{"compound": "In2TeSe", "space_group": "R3m", "method": "hybrid DFT (HSE06)", "computed Eg (direct) [eV]": 0.80}
{"compound": "VWO4", "space_group": "P2/c", "method": "r2SCANh", "computed Eg (direct) [eV]": 1.31, "crystallographic density Dx [g/cm³]": 7.49, "E_hull (compound itself excluded from the hull) [meV per atom]": 33}
{"compound": "W4PCl11", "space_group": "C2/m", "method": "r2SCAN+U+rVV10", "computed Eg (direct) [eV]": 1.85}
{"compound": "zinc-blende GeSi", "space_group": "F-43m", "method": "hybrid DFT (HSE06)", "computed Eg (direct) [eV]": 2.62, "computed band gap including spin-orbit coupling [eV]": 1.02, "measured": "Si0.5Ge0.5 (alloy, amorphous): optical gap 1.45 eV (film, hydrogenated a-Si,Ge:H, about 50 at.% Ge, glow discharge, Tauc plot)"}
{"compound": "Cs2S", "space_group": "P-3m1", "method": "HSE06+D3", "computed Eg (direct) [eV]": 3.27, "crystallographic density Dx [g/cm³]": 3.89, "E_hull (compound itself excluded from the hull) [meV per atom]": 130, "measured": "Cs2S (Pnma): density 4.19 g/cm³ (direct density measurement)"}
{"compound": "CsDy3Se5", "space_group": "Pnma, #62", "method": "hybrid DFT (HSE06)", "remark": "4f levels left out", "computed Eg (direct) [eV]": 2.05}
{"compound": "SrZnOS", "space_group": "R3m, #160", "method": "rev-vdW-DF2", "computed Eg (direct) [eV]": 2.44}
{"compound": "In4ZrTiSe10", "space_group": "P1, #1", "method": "hybrid DFT (HSE06)", "computed Eg (direct) [eV]": 1.14}
{"compound": "Zn2AuGaTe4", "space_group": "I-42m", "method": "hybrid DFT (HSE06)", "computed Eg (direct) [eV]": 1.31}
{"compound": "LiBF4", "space_group": "Cmcm, #63", "method": "hybrid DFT (HSE06)", "computed Eg (direct) [eV]": 11.58}
{"compound": "InGaTeSe", "space_group": "R3m, #160", "method": "hybrid DFT (HSE06)", "computed Eg (direct) [eV]": 1.21, "computed band gap including spin-orbit coupling [eV]": 1.14}
{"compound": "CdZnI4", "space_group": "I-4, #82", "method": "r2SCANh", "computed Eg (direct) [eV]": 3.78, "crystallographic density Dx [g/cm³]": 4.52, "E_hull (compound itself excluded from the hull) [meV per atom]": 2}